We ran r²SCAN on Mg2Cd3S3Se2 [Imm2] (-1% uniaxial strain along [001]) and found that its calculated smallest direct gap is 1.900 eV. When MoRh6Ga [P4/mmm, no. 123] is calculated with PBEsol, the calculated bandgap energy is 0.0 eV. We ran PBEsol+DMFT on niobium gallium carbide MAX phase and found that its largest paramagnetic-state d-shell local moment at long times is 0.094 μ_B, its maximum equal-time d-shell moment is 1.695 μ_B and its quasiparticle mass renormalisation is 1.081. We ran r²SCAN+D3(BJ)-ATM on Hf2Nb3Te4 [Cm, no. 8] and found that its density of electronic states g(E) within roughly 0.2 eV on either side of the Fermi level is 0.392 states/eV per atom. When CsTlCu2F4 [I222, no. 23] is calculated with HSE06, the atomic volume is 22 Å^3/atom. We ran LDA on MnFe3Co3Pt [P4mm, no. 99] ((001) in-plane biaxial strain of -2%) (remark: not the ground state; doubtful) and found that its atomic volume is 10 Å^3/atom. We ran G0W0+BSE on elemental chlorine [Cmce, no. 64] (uniaxially strained by +0.75% along [100]) and found that its EB of the lowest-lying direct exciton is 3.401 eV, its optical gap (lowest bright exciton) is 5.901 eV and its index of refraction n at a wavelength of 589 nm accounting for electron-hole attraction is 1.612. When CdZnSSe [R3m, no. 160] (+3.38% shear deformation between [1-100] and [0001]) is calculated with Stillinger-Weber (force field), the strain energy is 2.743 meV/atom and the shearing stress is 1.100 GPa. When Ga2AlAs2Sb [P3m1, no. 156] is calculated with GAM, the bulk modulus B0 is 48 GPa. When Ir3Rh3Al2 [Pmmm, no. 47] is calculated with r²SCAN, the calculated density is 14.06 g/cm3, the mean nearest-neighbor separation is 2.694 Å, the unit-cell parameter a is 3.810 Å, the unit cell dimension b is 3.816 Å, the length of lattice vector c is 7.632 Å and the mean distance d_avg of the 12 nearest atoms from the Ir site is 2.697 Å. When ScMnPb [P4/nmm] is calculated with r²SCAN (remark: doubtful), the G_Hill is 43.66 GPa, the Hill Young's modulus EH is 109.0 GPa, the elastic modulus C11 is 122.9 GPa, the elastic modulus C12 is 59.12 GPa, the elastic modulus C13 is 34.72 GPa and the elastic modulus C33 is 144.9 GPa. We ran r²SCAN on Sn4C2TeSe [P-6m2, no. 187] and found that its atomic volume is 20 Å^3/atom.